First-principles data

La3Hg (P63/mmc) by r2SCAN -> density 8.09 g/cm3, ΔE vs. competing phases 68 meV per atom, cohesive energy (E_coh) 3.32 eV atom⁻¹, DOS at the Fermi level 1.19 per eV per atom
Ta63VN64 (Fm-3m) by PBEsol -> density 15.28 g/cm3, ΔE vs. competing phases 296 meV per atom, DOS at the Fermi level 0.39 per eV per atom
ordered Mg0.25Cd0.25Zn0.5O (I-42m) by r2SCAN -> density 5.38 g/cm3, ΔE vs. competing phases 71 meV per atom, cohesive energy (E_coh) 3.93 eV atom⁻¹
Ac1 Ge1 Ni2 (Pnma) by r2SCAN -> density 9.47 g/cm3, ΔE vs. competing phases 70 meV per atom, cohesive energy (E_coh) 4.63 eV atom⁻¹, DOS at the Fermi level 0.40 per eV per atom
Cu2 Mn1 Te2 (P-3m1) by r2SCAN -> density 6.82 g/cm3, ΔE vs. competing phases 109 meV per atom, cohesive energy (E_coh) 3.29 eV atom⁻¹
LiPt3 (Pm-3m) by r2SCAN -> density 17.23 g/cm3, ΔE vs. competing phases 15 meV per atom, cohesive energy (E_coh) 5.09 eV atom⁻¹, DOS at the Fermi level 0.53 per eV per atom
Ba1 Cu1 Ga1 (P213) by r2SCAN -> density 5.84 g/cm3, ΔE vs. competing phases -11 meV per atom, cohesive energy (E_coh) 3.26 eV atom⁻¹, DOS at the Fermi level 0.24 per eV per atom
AuPS4 (P-1) by r²SCAN+rVV10 -> density 3.86 g/cm3, ΔE vs. competing phases -24 meV per atom, cohesive energy (E_coh) 3.46 eV atom⁻¹
Cu24FeSn4W3S32 (I-42m) by r2SCAN -> density 5.05 g/cm3, ΔE vs. competing phases 41 meV per atom, cohesive energy (E_coh) 4.02 eV atom⁻¹, DOS at the Fermi level 0.21 per eV per atom
β-aluminum titanate (Cmcm) by r2SCAN -> density 3.72 g/cm3, ΔE vs. competing phases 23 meV per atom, cohesive energy (E_coh) 6.55 eV atom⁻¹ [experiment: density = 3.68 g/cm³ (theoretical full density)]
Ca1 O6 Y4 (Cmcm) by r2SCAN -> density 5.29 g/cm3, ΔE vs. competing phases 156 meV per atom, cohesive energy (E_coh) 6.60 eV atom⁻¹, DOS at the Fermi level 0.18 per eV per atom
Be1 Ge1 N2 (C222) by r2SCAN -> density 4.95 g/cm3, ΔE vs. competing phases -157 meV per atom, cohesive energy (E_coh) 5.07 eV atom⁻¹
Na5Gd4Si4O16F (I-4) by r2SCAN -> density 5.06 g/cm3, ΔE vs. competing phases -6 meV per atom, cohesive energy (E_coh) 6.04 eV atom⁻¹
ordered Sr3.5Ca0.5Ti3IrO12 (P2) by HSE06 -> density 6.02 g/cm3, ΔE vs. competing phases 11 meV per atom
O14 Ru3 Sr6 (P3) by r²SCAN+rVV10 -> density 5.04 g/cm3, ΔE vs. competing phases 111 meV per atom, cohesive energy (E_coh) 5.32 eV atom⁻¹
Au2 Ba1 Se4 Si1 (I222) by r²SCAN+rVV10 -> density 6.73 g/cm3, ΔE vs. competing phases 22 meV per atom, cohesive energy (E_coh) 4.01 eV atom⁻¹
Br2 Gd2 S1 (R-3m) by r²SCAN+rVV10 -> density 6.30 g/cm3, ΔE vs. competing phases -20 meV per atom, cohesive energy (E_coh) 5.05 eV atom⁻¹, DOS at the Fermi level 0.21 per eV per atom
MgHf3N4 (Pm-3m) by r2SCAN -> density 11.33 g/cm3, ΔE vs. competing phases -18 meV per atom, cohesive energy (E_coh) 6.82 eV atom⁻¹, DOS at the Fermi level 0.14 per eV per atom
Hf3Zr2N4 (C2/m) by r2SCAN -> density 10.91 g/cm3, ΔE vs. competing phases 41 meV per atom, cohesive energy (E_coh) 7.28 eV atom⁻¹, DOS at the Fermi level 0.33 per eV per atom
La2 P1 Se1 (R-3m) by r²SCAN+rVV10 -> density 5.77 g/cm3, ΔE vs. competing phases -12 meV per atom, cohesive energy (E_coh) 5.80 eV atom⁻¹, DOS at the Fermi level 0.39 per eV per atom
Al2 Li3 Ni4 (P-3m1) by r2SCAN -> density 4.98 g/cm3, ΔE vs. competing phases 70 meV per atom, cohesive energy (E_coh) 3.66 eV atom⁻¹, DOS at the Fermi level 0.35 per eV per atom
Bi7 Ca1 H1 O24 Ti6 (P1), spin-paired calculation by r2SCAN -> density 7.37 g/cm3, cohesive energy (E_coh) 5.35 eV atom⁻¹
CoPS (cobalt phosphosulfide) (P213) by r²SCAN+rVV10 -> density 5.18 g/cm3, ΔE vs. competing phases 13 meV per atom, cohesive energy (E_coh) 4.49 eV atom⁻¹ [experiment: CoPS (pyrite-type derivative): density = 5.08 g/cm³ (298 K, tetragonal, X-ray density)]
ferroelectric LiNbO3 (R3c) by r²SCAN+rVV10 -> density 4.70 g/cm3, ΔE vs. competing phases -27 meV per atom, cohesive energy (E_coh) 6.21 eV atom⁻¹ [experiment: density = 4.64 g/cm³ (298 K)]
TaCu3 (Pmmn) by r2SCAN -> density 11.86 g/cm3, ΔE vs. competing phases 99 meV per atom, cohesive energy (E_coh) 4.81 eV atom⁻¹, DOS at the Fermi level 0.29 per eV per atom
Ba2 S2 Se2 Si1 (P21/m) by r2SCAN -> density 4.28 g/cm3, ΔE vs. competing phases -16 meV per atom, cohesive energy (E_coh) 4.63 eV atom⁻¹
Y2Ta3Si4 (Pnma) by r2SCAN -> density 8.62 g/cm3, ΔE vs. competing phases -39 meV per atom, cohesive energy (E_coh) 6.44 eV atom⁻¹, DOS at the Fermi level 0.31 per eV per atom
B2 Co1 Ta2 (P4/mbm) by r2SCAN -> density 13.16 g/cm3, ΔE vs. competing phases 18 meV per atom, cohesive energy (E_coh) 7.31 eV atom⁻¹, DOS at the Fermi level 0.31 per eV per atom
dry ice (carbon dioxide), spin-paired calculation by r²SCAN+rVV10 -> density 1.81 g/cm3, cohesive energy (E_coh) 5.85 eV atom⁻¹ [experiment: CO2 (dry ice, Pa-3): density = 1.56 g/cm³]
1T-Li2MnO2 by r2SCAN -> density 3.69 g/cm3, ΔE vs. competing phases 39 meV per atom, cohesive energy (E_coh) 4.34 eV atom⁻¹
Ti7MoN8 (Fm-3m) by r2SCAN -> density 5.91 g/cm3, ΔE vs. competing phases 29 meV per atom, cohesive energy (E_coh) 6.53 eV atom⁻¹, DOS at the Fermi level 0.40 per eV per atom
Cl8 In2 Mg3 (C2/m) by r²SCAN+rVV10 -> density 2.79 g/cm3, ΔE vs. competing phases 38 meV per atom, cohesive energy (E_coh) 3.45 eV atom⁻¹